First-principles data

With r²SCAN+D3(BJ)-ATM, we obtain for LiVF6 (space group Fm-3m, no. 225) a lowest optical phonon at the zone centre (negative if imaginary) of -47.24 cm⁻¹, a mean electronic relative permittivity of 2.327, a long-wavelength refractive index (mean over directions) of 1.526 and a birefringence (extraordinary less ordinary index) of 0.000.